Calculated properties

LaMnIn4 (Pmma, #51)
functional: DFT (r2SCAN)
magnetic moment: 0.00 μB/atom